We ran DFT (r2SCAN) on triclinic Au6ZnGa (P-1, #2) and found that its volume-normalised absorption cross-section of a small spherical particle in water over 400–700 nm is 17 μm²/μm³ and its volume-normalised absorption cross-section of a small spherical particle in water over 700–1350 nm is 2.3 μm²/μm³.
When tetragonal CaMg4Sn3 (P4/mmm, #123) is calculated with DFT (r2SCAN), the volume-normalised absorption cross-section of a small spherical particle in water over 400–700 nm is 7.3 μm²/μm³ and the volume-normalised absorption cross-section of a small spherical particle in water over 700–1350 nm is 1.5 μm²/μm³.
We ran DFT (r2SCAN) on tetragonal Y2Cu4Ga3Si (P-4m2, #115) and found that its volume-normalised absorption cross-section of a small spherical particle in water over 400–700 nm is 21 μm²/μm³ and its volume-normalised absorption cross-section of a small spherical particle in water over 700–1350 nm is 6.0 μm²/μm³.
When tetragonal NbPdAu (I4mm, #107) is calculated with DFT (r2SCAN), the volume-normalised absorption cross-section of a small spherical particle in water over 400–700 nm is 17 μm²/μm³ and the volume-normalised absorption cross-section of a small spherical particle in water over 700–1350 nm is 3.5 μm²/μm³.